First-principles data

a dielectric-dependent hybrid + spin-orbit coupling predicts that BiGaO3/NaSbO3 on NdGaO3(001) has a valence band offset (first layer relative to the second layer) of 1.81 eV, a calculated band gap of the first layer of 3.33 eV and a calculated band gap of the second layer of 3.60 eV.